Calculated properties

With an optimally tuned hybrid with spin-orbit coupling, we obtain for tetragonal potassium tin telluride (K2SnTe5) (I4/mcm, tetragonal) a calculated band gap of 1.1 eV.

With hybrid DFT (HSE06), we obtain for tetragonal calcium cadmium selenide (CaCdSe2) (P-4m2, tetragonal) a calculated band gap of 2.6 eV.

When AlF3 (R-3c) is measured, the band gap is 11.0 eV (approximate value). With DFT (r2SCAN), we obtain for alpha-AlF3 (R-3c) a calculated band gap of 9.1 eV.

Calculations on triclinic Ag16In8Al8Se31S (P1, triclinic) with HSEsol yield a calculated band gap of 1.5 eV.

Calculations on monoclinic GeSiS3 (P21/c, monoclinic) with G0W0 with spin-orbit coupling yield a calculated band gap of 3.3 eV.

With r2SCAN+rVV10, we obtain for monoclinic InIBr (C2, monoclinic) a calculated band gap of 2.3 eV.

Calculations on In4Sb3As (P-43m) with hybrid DFT (HSE06) yield a calculated band gap of 0.2 eV.

With r2SCAN+rVV10, we obtain for orthorhombic La(CN2)F (Cmcm, orthorhombic) a calculated band gap of 3.1 eV.

Calculations on Zr15O29(TeO3) (P1) with DFT (r2SCAN) yield a calculated band gap of 3.5 eV.

Calculations on β-Sr2SiO4 (P21/c) with DD-r2SCANH with spin-orbit coupling yield a calculated band gap of 8.2 eV.

Calculations on orthorhombic TmCoO3 with r2SCAN+rVV10 (remark: 4f levels left out) yield a calculated band gap of 1.1 eV.

In the lab, SiC (P63mc) shows a band gap of 2.86 eV (8H, indirect, exciton gap). With GW (G0W0 from r2SCAN), we obtain for 8H-SiC (start: r²SCAN) a calculated band gap of 3.0 eV.

Calculations on tetragonal strontium calcium titanium oxide (SrCa7Ti8O24) (I-4m2, tetragonal) with hybrid DFT (HSE06) yield a calculated band gap of 3.8 eV.

Calculations on orthorhombic samarium gallium germanide (Sm2Ga3Ge) (Pmm2, orthorhombic) with r2SCAN+rVV10 (remark: 4f levels left out) yield a calculated band gap of 0.0 eV.

With hybrid DFT (HSE06), we obtain for triclinic Li2Sn3(P2O7)2 (P-1, triclinic) a calculated band gap of 3.9 eV.

With r2SCAN+rVV10, we obtain for Cs2UF7 (P21/c) a calculated band gap of 1.9 eV.